DFT results

We ran DD-r²SCANH on an indium atom occupying a titanium lattice site in CaTiGeO5 (C2/c) (substitution level 1/4) and found that its calculated widest gap near the Fermi level is 3.934 eV, its calculated gap between filled and empty levels is 0.797 eV, its net spin moment of the cell is 1 μB and its largest spin moment on one atom is 0.338 μB.
We ran MACE-MPA-0 (machine-learned potential) on Ba2InO3F(100) (P4/nmm) (thickness t = 8.3 Å) and found that its surface energy is 0.65 J/m2.
We ran r²SCAN on V2WFe(110) (Fm-3m) (thickness t = 10.4 Å) (remark: doubtful) and found that its mean distance to the nearest neighbour is 2.551 Å, its distance between the film's outermost nuclei is 8.535 Å and its shortest distance between two atoms is 2.526 Å.
When a neutral oxygen vacancy (site 6 of 8) in Mg2CdZnO4 (Pm) (64 atoms per supercell, pure elements as reference) is calculated with HSE06, the formation energy is 4.52 eV.